First-principles data

We ran r²SCAN on GdPaRu2 in P4/mmm and found that its DOS at E_F with SOC is 0.75 per eV per atom.
We ran r²SCAN on IrAcSbO in P4/nmm, #129 and found that its DOS at E_F with SOC is 0.34 per eV per atom.
We ran r²SCAN on SrMgAu2Al in I-4m2 and found that its DOS at E_F with SOC is 0.50 per eV per atom.
When AlIrCrTi in F4̄3m, #216 is calculated with r²SCAN, the DOS at E_F with SOC is 0.29 per eV per atom and the cohesive energy including spin-orbit coupling is 5.21 eV/atom.
We ran r²SCAN on InNi₆Te₂ in I4mm, #107 and found that its DOS at E_F with SOC is 0.53 per eV per atom.
We ran r²SCAN on HfCoNiIn in F-43m and found that its DOS at E_F with SOC is 0.25 per eV per atom.
We ran r²SCAN on ThCeBa₂N₄ in P2/m, #10 and found that its DOS at E_F with SOC is 0.006 per eV per atom.
When BiZn₂Pd₉ in P4/mmm, #123 is calculated with r²SCAN, the DOS at E_F with SOC is 0.80 per eV per atom.